Simulation summary

With AFQMC on cohesion (with the RPA's size correction), we obtain for orthorhombic Ge1 O4 Ti1 (space group Cmmm) an atomisation energy per atom calculated with AFQMC of 5.845 eV per atom and a correlation fraction of the cohesive energy (E_coh^corr/E_coh) of 43 %.
With HSE06, we obtain for BaO3 (space group P-421m) a calculated E_g of 4.26 eV.
Calculations on ZnSiBi2 (space group I-42d) with HSE06+D3 yield a calculated E_g of 0.00 eV.
With r2SCAN, we obtain for the (100) surface of LaPd2Ga2 (space group P4/nmm) a surface energy of 1.16 J m⁻².
With r2SCAN, we obtain for hexagonal Ga1 Hf1 Pt1 (space group P-62c) a volumetric mass density of 14.26 g/cc, a formation energy with respect to competing phases of -121 meV per atom, an E_coh per atom of 6.00 eV per atom and a density of states at the Fermi level of 0.34 per eV per atom.
With r2SCAN+rVV10, we obtain for Sr3Zr2O7 (space group I4/mmm) a G-modulus of 82 GPa and an elastic modulus of 206 GPa.
Calculations on tetragonal La2 Se1 Sn1 (space group I41/amd) with r2SCAN+rVV10 yield a mean atomic volume of 31.9 Å^3/atom.
With r2SCAN, we obtain for Cs2CoSe2 (space group Ibam) a ΔE_f of -1.01 eV per atom.
Calculations on the (10-1) surface of NiMnIn2O6 (space group P21/c) with r2SCAN+U yield a surface energy of 1.58 J m⁻².
Calculations on tetragonal Cr1 Rh2 Sn1 (space group I4/mmm) with r2SCAN yield a B_0 of 188 GPa.
With r2SCAN, we obtain for monoclinic Au2 Se3 Si1 (space group P21/c) a mean atomic volume of 26.1 Å^3/atom.
With r2SCAN, we obtain for MoC (space group F-43m) a volumetric mass density of 7.00 g/cc, a formation energy with respect to competing phases of 581 meV per atom, an E_coh per atom of 6.20 eV per atom and a density of states at the Fermi level of 0.43 per eV per atom. As measured, MoC (phase not stated) has a density of 8.5 g/cm³ (pycnometry).
Calculations on MgMnTe2 (space group P-4m2) with r2SCAN+rVV10 yield a magnetization M of 0.00 μB/atom.
With HSE06, we obtain for CaGeN (space group C2/m) a calculated E_g of 0.45 eV.
Calculations on tetragonal Mo3 Si4 (110) (space group I4/mmm) with r2SCAN yield a surface energy of 1.66 J m⁻².
With r2SCAN, we obtain for YTa3C4 (space group Cmmm) a mean atomic volume of 12.0 Å^3/atom.
With r2SCAN, we obtain for orthorhombic B3 W2 (114) (space group Imm2) a surface energy of 2.76 J m⁻².
Calculations on tetragonal Ag9 K1 Zn2 (112) (space group I41/amd) with r2SCAN yield a surface energy of 0.82 J m⁻².
Calculations on triclinic Ag4 Au7 Pd1 (001) (space group P-1) with r2SCAN yield a surface energy of 0.97 J m⁻².
With r2SCAN with spin-orbit coupling in second variation, we obtain for tetragonal Al1 Fe2 Ni5 (space group P4/mmm) a r2SCAN m_orb at the site with the largest local moment of 0.038 μ_B.
With r2SCAN, we obtain for hexagonal Gd1 Hg3 (space group P63/mmc) a mean atomic volume of 23.8 Å^3/atom.
Calculations on Sr3Ni2Cu4P6 (space group Immm) with r2SCAN yield a mean atomic volume of 16.8 Å^3/atom.
Calculations on monoclinic Ge4 Hf2 Ti3 (space group P21/c) with r2SCAN yield a mean atomic volume of 16.8 Å^3/atom.
With r2SCAN, we obtain for trigonal Nb2 O9 Sr3 Zn1 (space group P-3m1) a B_0 of 157 GPa.